| compound | symmetry | method | basal-plane resistivity scaling figure of merit (ρ_0λ) [10⁻¹⁶ Ω m²] | ρ × λ parallel to the c axis [10⁻¹⁶ Ω m²] |
|---|---|---|---|---|
| titanium disilicide (TiSi2) | I4/mmm | DFT (PBEsol) | 6.764 | 8.616 |
| B2 NiAl | Pm-3m | DFT (PBEsol) | 7.290 | 7.301 |